r²SCAN+D3(BJ) gives triclinic C$_8$H$_6$N$_2$O$_2$S$_4$ (P-1) a computed minimum direct band gap of 1.359 eV.
HSE06 hybrid DFT gives MgCdS2 (P-3m1) a computed minimum direct band gap of 2.501 eV.
GW (G0W0 from HSE06) gives tetragonal CaBi$_2$S$_4$ (I422) a computed minimum direct band gap of 1.580 eV.
HISS gives triclinic C$_{26}$H$_{17}$F$_2$NO$_4$ (P-1) a computed minimum direct band gap of 4.109 eV.
HSE06 hybrid DFT gives orthorhombic Rb$_2$WClI$_2$Br$_3$ (Fmm2) (uniaxially strained by +1% along [100], zero transverse strain) (remark: doubtful) a computed minimum direct band gap of 0.303 eV.
HSE06 hybrid DFT gives triclinic LuSeO$_3$F (P-1) (-1.5% isotropic strain within the (001) plane) a computed minimum direct band gap of 5.667 eV.
HSE06+D3 predicts that monoclinic C$_6$H$_{10}$F$_6$N$_2$Si (P2/c) (external pressure of 8 GPa) has a computed minimum direct band gap of 4.980 eV and a hole effective mass (harmonic mean over directions) of 3.057 m_e.
HSE06 hybrid DFT gives orthorhombic SnBe$_3$S$_3$Se (Pmm2) a computed minimum direct band gap of 1.356 eV.
r²SCANh predicts that triclinic C$_{14}$H$_8$Hg$_2$I$_4$S$_6$ (P-1) has a computed minimum direct band gap of 2.707 eV.
r2SCAN meta-GGA gives YGaCl6 (R-3) (on the lattice of BiGaCl6) a computed minimum direct band gap of 3.657 eV.
HSE06+D3 predicts that monoclinic C$_8$H$_6$Se$_2$ (P2$_1$/c) (external pressure of 1 GPa) has a computed minimum direct band gap of 3.313 eV and a hole effective mass (harmonic mean over directions) of 2.202 m_e.
HSE06 hybrid DFT gives PbBi2O6 (P-31m) (on the lattice of CaBi2O6) a computed minimum direct band gap of 1.607 eV.
HISS gives monoclinic Ag$_2$HgSnSTe$_3$ (Cc) a computed minimum direct band gap of 0.679 eV and a hole effective mass (harmonic mean over directions) of 0.271 m_e.
HSE06 hybrid DFT predicts that tetragonal SrCdW$_2$O$_8$ (I-4) has a computed minimum direct band gap of 4.623 eV.
r²SCAN+D3(BJ) predicts that C4OS5 (Pc) (at 2 GPa) has a computed minimum direct band gap of 1.670 eV.
DD-r²SCANH predicts that rhombohedral AlSCl (R3m) (under uniaxial strain of +0.8% in the [11-20] direction) has a computed minimum direct band gap of 6.444 eV and an optical transition energy (median) of 10.68 eV.
HSE06 hybrid DFT predicts that rhombohedral Al$_5$P$_2$AsSb$_2$ (R3m) has a computed minimum direct band gap of 1.076 eV.
WC gives orthorhombic RbScGaF$_7$ (Amm2) (uniaxially strained by +2.4% along [001], zero transverse strain) a computed minimum direct band gap of 4.515 eV.
HSE06 hybrid DFT gives orthorhombic Mg$_5$HgSTe$_5$ (Pmm2) a computed minimum direct band gap of 2.129 eV and a hole effective mass (harmonic mean over directions) of 0.509 m_e.
HSE06 hybrid DFT gives Pb3O4 (Pbam) (-1% biaxial strain in the (001) plane) a computed minimum direct band gap of 2.660 eV, a hole effective mass (harmonic mean over directions) of 0.608 m_e, a strain energy E$_s$ of 0.798 meV per atom and a ⟨σ$_∥$⟩ (tension positive) of -0.749 GPa.
DD-r²SCANH predicts that rhombohedral TlTaF$_6$ (R-3m) has a computed minimum direct band gap of 9.709 eV and an optical transition energy (median) of 13.17 eV.
DD-PBE0 predicts that monoclinic C$_8$H$_8$Br$_4$ (P2$_1$/c) (external pressure of 2 GPa) has a computed minimum direct band gap of 5.505 eV.
HSE06+D3 predicts that orthorhombic SO$_2$ (Aea2) has a computed minimum direct band gap of 5.178 eV and a hole effective mass (harmonic mean over directions) of 2.034 m_e.
DD-PBE0 predicts that orthorhombic ordered Sn$_{0.25}$Si$_{0.75}$O$_2$ (Cmmm) has a computed minimum direct band gap of 6.283 eV.